First-principles data

When a single Pt adatom on the Cu(110) surface is calculated with transition-state theory on RPBE with r²SCAN+rVV10's prefactor (remark: the same calculation in r2SCAN+rVV10 missed its lab check on barriers; the prefactor is assumed, and may be tenfold off), the per-path rate constant for adatom exchange with a surface atom at 25 °C is 2.5e+07 s⁻¹, the per-path rate constant for adatom exchange with a surface atom at 100 °C is 2.4e+08 s⁻¹, the per-path rate constant for adatom exchange with a surface atom at 250 °C is 3.1e+09 s⁻¹ and the per-path rate constant for adatom exchange with a surface atom at 400 °C is 1.3e+10 s⁻¹.